First-principles data

When the aqueous cleavage of the Si-O bond of Si(CH3)2-O in the ring Si(CH3)2O(SiH2O) (a cluster model of a low-k organosilicate) by F⁻ (3 additional explicit water molecules, 1 M etchant, associative mechanism) is calculated with r2SCAN-D4/SMD//B3LYP-D4 (remark: this method missed its lab check), the Gibbs energy of the first transition state relative to the separated reactants (Si-F forms, 25 °C) is 32.9 kJ/mol, the Gibbs energy of the intermediate relative to the separated reactants (adduct, 25 °C) is 2.0 kJ/mol, the Gibbs energy of the second transition state relative to the separated reactants (Si-O breaks, 25 °C) is 6.1 kJ/mol and the Gibbs energy of the product complex relative to the separated reactants (25 °C) is -66.5 kJ/mol.

When the aqueous oxidation of the Si-Si bond of SiH(OH)-SiH2 in the ring SiH(OH)(SiH2)3 (a cluster model of amorphous silicon) by H2O2 (extra explicit H2O: 3, etchant: 1 mol/L, reaction type: multistep oxidation) is calculated with ωB97M-V/SMD//B3LYP-D4 (remark: this method missed its lab check; in ωB97M-V/SMD it lies below a neighboring minimum, so is no barrier from that side), the Gibbs energy of the first transition state relative to the separated reactants (Si-O forms and H transfer, 25 °C) is 57.7 kJ/mol.